DFT results

Task: estimate the optB86b-vdW result for SrCa2TeSe2 in No. 8 (remark: doubtful: it includes the strain energy of another functional's geometry).
Answer: E_mix (ref. SrCa2Te3 and SrCa2Se3, both P-3m1) 22.86 meV atom⁻¹